DFT results

PBEsol gives HfTi2Ni4Sb4 in Ama2 (remark: doubtful) a direction-averaged hole mass mh (harmonic mean) of 0.652 m_0.